{"formula": "monoclinic HfO2", "sg": "P21/c", "case": "S on O's site next to Sn on Hf's site, charge 0, on the O site with 3 Hf at 2.04 to 2.14 Å, atom: Hf with 6 O at 2.04 to 2.28 Å and 1 S at 2.52 Å, 2.5 Å from the defect", "xc": "r2SCAN", "ground-state q_Bader(Hf) [e]": 2.58, "change in Hf Bader charge relative to the perfect crystal [e]": -0.07}